Formula & Space group & Theory & Ho 5d partial density of states at the Fermi level per eV per Ho atom & Ni 3d partial density of states at the Fermi level per eV per Ni atom & B 2p partial density of states at the Fermi level per eV per B atom \\
\hline
Ni$_{4}$HoB & P6/mmm, #191 & DFT-r2SCAN & 0.27 & 0.34 & 0.23 \\